Simulation summary

Q: What does PBEsol give for TiTaCu2 (space group Pmmm)?
A: The bulk modulus B is 166 GPa.

Q: What does PBEsol give for BaSrCa2S4 (space group Cmmm)?
A: The bulk modulus B is 54 GPa.